DFT results

We ran PBE0-D4//rev-vdW-DF2 on solid Ga2(C12H18N2O2)(Me)4 (C12H18N2O2 has SMILES CC([O-])=CC(C)=NCCN=C(C)C=C(C)[O-]) (hypothetical molecular solid isotypic with the aluminum analogue, P-1, Z(primitive) = 1) (remark: the same calculation in rev-vdW-DF2 missed its lab check on differences between like compounds) and found that its E_sub (no ZPE or thermal corrections) is 143.0 kJ/mol, its solid-to-gas enthalpy change at 298 K is 137.5 kJ/mol and its D4 dispersion contribution to the static sublimation energy is 147.4 kJ/mol.
When solid Cu(C7H10F6NO)2 (C7H10F6NO has SMILES CNC(C)CC([O-])(C(F)(F)F)C(F)(F)F) (crystal of discrete molecules packed in P2/c, 2 f.u. in the primitive cell) is calculated with r2SCAN-D4//rev-vdW-DF2 (remark: the same calculation in rev-vdW-DF2 missed its lab check on differences between like compounds), the E_sub (no ZPE or thermal corrections) is 115.1 kJ/mol, the solid-to-gas enthalpy change at 298 K is 109.3 kJ/mol and the D4 dispersion contribution to the static sublimation energy is 64.8 kJ/mol.
We ran r2SCAN-D4//rev-vdW-DF2 on solid Zr(C9H19O4Si2)2(OSiMe3)2 (C9H19O4Si2 has SMILES C[Si](C)(C)OC(=O)C=C([O-])O[Si](C)(C)C) (crystal of discrete molecules packed in C2/c, 2 f.u. in the primitive cell) (remark: the same calculation in rev-vdW-DF2 missed its lab check on differences between like compounds; the volume may be wrong, to judge by measurements) and found that its E_sub (no ZPE or thermal corrections) is 145.6 kJ/mol, its solid-to-gas enthalpy change at 298 K is 140.9 kJ/mol and its D4 dispersion contribution to the static sublimation energy is 118.8 kJ/mol.
When solid Cd(C8H20N2)(hfac)2 (C8H20N2 has SMILES CCN(C)CCN(C)CC) (type: molecular crystal, space group: P21/c, Z (primitive): 4, model: ordered (actual crystal disordered)) is calculated with r2SCAN-D4//rev-vdW-DF2 (remark: the same calculation in rev-vdW-DF2 missed its lab check on differences between like compounds), the E_sub (no ZPE or thermal corrections) is 129.3 kJ/mol, the subl. enthalpy (298 K, ΔE_static − 2RT approximation) is 124.3 kJ/mol and the D4 dispersion contribution to the static sublimation energy is 76.7 kJ/mol.